InAs (F-43m) with Sn on 6.25% of the As sites (1.1×10²¹ cm⁻³), periodic array of neutral dopants, at the undoped r2SCAN+rVV10 lattice, no spin-orbit coupling by HSE06 on r2SCAN geometries (remark: not checked against measurements) -> Fermi level below the valence band edge (undoped host with as many holes in jellium) 0.299 eV